DFT results

HfNbCN [R3m], neutral Nb vacancy, cell size N_atoms = 28 by LDA => mean outward shift of the defect site's first shell of neighbours 0.072 Å, largest shift of a host atom 0.117 Å
SnGe4STe4 [Cm], neutral Ge vacancy (site 2 of 4), 30-atom cell by rVV10 => mean outward shift of the defect site's first shell of neighbours 0.051 Å, largest shift of a host atom 0.167 Å
MgCdGa4O8 [F-43m], neutral O vacancy (next to 3 Ga and 1 Mg), 28-atom cell by PBEsol => mean outward shift of the defect site's first shell of neighbours -0.017 Å, largest shift of a host atom 0.040 Å
Pd6GeSi2 [P3], neutral Si-on-Pd antisite defect (11-fold site), cell size N_atoms = 27 by PBE => mean outward shift of the defect site's first shell of neighbours -0.030 Å, largest shift of a host atom 0.452 Å
Ni2P [P31m], neutral P-on-Ni antisite (11-fold site), 27-atom cell by PBE => mean outward shift of the defect site's first shell of neighbours 0.037 Å, largest shift of a host atom 0.320 Å
In2PAs [R3m], neutral As-on-In antisite defect (next to 4 As), cell size N_atoms = 32 by PBEsol => mean outward shift of the defect site's first shell of neighbours -0.020 Å, largest shift of a host atom 0.025 Å
LaBi2FeO6 [R3], neutral O vacancy (4-fold site), cell size N_atoms = 30 by PBEsol => mean outward shift of the defect site's first shell of neighbours -0.036 Å, largest shift of a host atom 0.763 Å
Ru2Si [Pnma], neutral Ru vacancy (site 2 of 2), cell size N_atoms = 24 by PBEsol => mean outward shift of the defect site's first shell of neighbours -0.051 Å, largest shift of a host atom 0.234 Å
alpha-CaAlF5 [C2/c], neutral F vacancy (site 1 of 3), 28-atom cell by PBE => mean outward shift of the defect site's first shell of neighbours -0.048 Å, largest shift of a host atom 0.065 Å
TaNb4N5 [P-6m2], neutral N vacancy (site 3 of 3), cell size N_atoms = 40 by PBEsol => mean outward shift of the defect site's first shell of neighbours 0.013 Å, largest shift of a host atom 0.021 Å
Ga2Al2GeO8 [C2/m], neutral O vacancy (next to 1 Ga and 2 Ge), cell size N_atoms = 26 by PBEsol => mean outward shift of the defect site's first shell of neighbours -0.107 Å, largest shift of a host atom 0.317 Å
InSc2AlN4 [P-4m2], neutral Al vacancy, cell size N_atoms = 32 by r²SCAN => mean outward shift of the defect site's first shell of neighbours 0.471 Å, largest shift of a host atom 0.472 Å